Task: estimate the r2SCAN+rVV10 result for CuReO₄ (space group C2/c).
Answer: magnetization M 0.00 μ_B/atom